Calculated properties

r2SCAN+rVV10 gives rhombohedral In₂C₃N₆ in R-3c, #167 a theoretical minimum direct band gap of 2.64 eV.

HSE06 gives rhombohedral CdK₄Cl₆ in R-3c, #167 a theoretical minimum direct band gap of 5.66 eV.

r2SCAN+rVV10 gives the (111) surface of cubic GaCuSr in P2₁3, #198 a surface energy of 1.09 J m⁻².

r2SCANh predicts that monoclinic Ta₂Zn₂O₇ in C2/m, #12 has a theoretical minimum direct band gap of 5.06 eV, a theoretical energy gap including spin-orbit interaction of 4.86 eV, a ρ_calc of 6.83 g cm⁻³ and an energy relative to the most stable decomposition products of 104 meV/atom.

the study of a defect (r2SCAN, against HSE06's band edges) predicts that Se in an interstitial position (Seᵢ) in monoclinic SnSi₂O₆ in C2/c, #15 has a defect formation energy at mid-gap under the most favorable growth conditions of 3.92 eV and an interstitial formation energy at mid-gap (elemental reference) of 3.92 eV.

r2SCAN predicts that the (021) surface of orthorhombic V₃C in Cmcm, #63 has a surface energy of 2.81 J m⁻².

HSE06, of the electrons alone, at long wavelengths predicts that wolframite-type NbScO₄ has a birefringence of 0.114 and an index of refraction (n) of 2.139.

DD-r2SCANH with spin-orbit coupling gives melilite-type ZnBa₂Ge₂O₇ an energy by which the lowest direct gap exceeds the band gap with the DD-r2SCANH functional of 0.09 eV.

r2SCAN predicts that orthorhombic Ti₃S in Cmcm, #63 has a volume of 15.0 Å³ per atom.

r2SCAN gives tetragonal AlMnFe₂ in I4/mmm, #139 an E(lowest collinear) − E(noncollinear) of 42.1 meV per magnetic atom, a noncollinear stabilization energy with the crystal structure held fixed of 39.8 meV per magnetic atom, a noncoplanar stabilization energy relative to the most stable coplanar or collinear spin configuration of 0.0 meV per magnetic atom, an energy gain of the lowest magnetic state found (collinear or noncollinear) over the trial's own order of 42.1 meV per magnetic atom, a relative spin angle θ for the closest neighbors that are not collinear of 60 ° and a net magnetisation per magnetic atom with non-collinear spins allowed of 0.00 μ_B.

r2SCAN gives orthorhombic TiLa₂O₅ in Pnma, #62 (face: (2 1 0), rich: O) a γ_(210) (most stable termination, O-rich limit) of 0.66 J m⁻².

r2SCAN predicts that interstitial O in Cu4Ge in I4/m has a single-atom oxygen binding energy in the host of 0.13 eV, a ΔV on adding one O atom of 13.4 Å³ and a change in total magnetic moment of the cell on adding one O atom of 0.00 μ_B.

r2SCAN gives orthorhombic W₂TaB₄ in Immm, #71 a theoretical bandgap energy of 0.00 eV.

a hydrogen-like model (on r2SCAN+rVV10's band mass) predicts that Ag in an interstitial position (Agᵢ) in orthorhombic SnCdCu₂Te₂Se₂ in Fmm2, #42 (remark: a hydrogen-like estimate) has a depth of the defect donor level from the conduction band edge (HSE06 hybrid functional) of 0.01 eV and a HSE06 energy separation between the deepest defect level and the nearest band edge of 0.01 eV.

r2SCAN+U+rVV10 predicts that the (110) surface of inverse trirutile WCr₂O₆ in P4₂/mnm, #136 has an E_vac − E_CBM (semilocal DFT) of 5.30 eV and an ionisation energy I at the semilocal level of 7.05 eV.

HSE06 with spin-orbit coupling where it matters, at 300 K gives MgCd3O4 in P-43m a conduction-band DOS effective mass from HSE06 of 0.24 m_e.

HSE06 gives rhombohedral PtICl in R-3m, #166 a theoretical bandgap energy of 2.06 eV.

a search for hops corrected in HSE06 (with a learned potential, which alone relaxed some or all structures) predicts that Bi2Mg4O9 in P-3c1 (ion: Cu, by: interstitial, directions: 1) has an E_m (Cu_i, lowest-barrier path, HSE06) of 1.03 eV.

r2SCAN predicts that orthorhombic Au₃NiO₆ in Cmmm, #65 has a largest atomic magnetic moment of 0.75 μ_B, a spontaneous magnetization of 0.00 T, an unsigned degree of spin polarisation at E_F of 0.00 % and an energy change from FM to the most stable non-FM ordering of -21 meV per magnetic atom.

r2SCAN gives CaSb2H2F14 in P21/c a magnetic moment per atom of 0.00 Bohr magnetons per atom.

r2SCAN gives He in an interstitial position (Heᵢ) in monoclinic Ni₇AsP₂ in Cc, #9 (remark: in a cell of 20 atoms) a single-atom helium binding energy in the host of -1.92 eV and a ΔV on adding one He atom of 13.4 Å³.

HSE06+D3 predicts that CdZnTe2 in I-42d has a theoretical minimum direct band gap of 2.00 eV, a theoretical energy gap including spin-orbit interaction of 1.70 eV, a ρ_calc of 5.93 g cm⁻³ and an energy relative to the most stable decomposition products of 4 meV/atom.

r2SCAN+rVV10 gives the (10-10) surface of Ga7Te10 in R32 a surface energy of 0.38 J m⁻².

r2SCAN predicts that tetragonal Eu₄As₂O in I4/mmm, #139 has a magnetic moment per atom of 4.00 Bohr magnetons per atom.